Simulation summary

At the r2SCAN+SOC level, the (010) HfIn2 surface (Cmmm) (13.5 Å thick) (remark: doubtful: it includes the strain energy of another functional's geometry) shows a γ_surf of 1.19 J m⁻².

According to HSE06 hybrid DFT, the (10-10) TaReSi surface (P-62m) (5.9 Å thick) (remark: doubtful: it includes the strain energy of another functional's geometry) has a γ_surf of 2.90 J m⁻².

According to HSE06 hybrid DFT, the (010) Nb5V surface (C2/m) (6.8 Å thick) (remark: doubtful: it includes the strain energy of another functional's geometry) has a γ_surf of 2.16 J m⁻².

At the r2SCAN meta-GGA level, the (010) surface of Ni2AlP (P21/c) (10.9 Å film) shows a γ_surf of 1.55 J m⁻².

According to HSE12s, the (110) Co2Ge3O8 surface (C2/m) (14.7 Å thick) (remark: doubtful: it includes the strain energy of another functional's geometry) has a γ_surf of 1.23 J m⁻².

At the DFT-LDA level, the (010) surface of Rh4NiZn (C2/m) (15.7 Å film) (remark: doubtful: it includes the strain energy of another functional's geometry) shows a γ_surf of 3.20 J m⁻².

According to HSE12s, the (11-20) Fe2PtNi surface (R-3m) (3.9 Å thick) (remark: doubtful: it includes the strain energy of another functional's geometry) has a γ_surf of 1.43 J m⁻².

At the HSE12s level, the (001) TiSi2-type RuAl2 surface (11.0 Å thick) (remark: doubtful: it includes the strain energy of another functional's geometry) shows a γ_surf of 2.23 J m⁻².

According to r2SCAN+D3(BJ), the (001) Ba3GeO surface (Pnma) (3.7 Å thick) has a γ_surf of 0.62 J m⁻².

According to vdW-DF3-opt1, the (11-20) surface of Zr2In (P63/mmc) (10.0 Å film) has a γ_surf of 1.66 J m⁻².

According to r2SCAN+rVV10, the (0001) Ba3CrN3 surface (P6_3/m) (13.5 Å thick) has a γ_surf of 0.73 J m⁻².

At the HSE06 hybrid DFT level, the (110) surface of Ca3AgIn2 (P4/mmm) (10.5 Å film) (remark: doubtful: it includes the strain energy of another functional's geometry) shows a γ_surf of 0.58 J m⁻².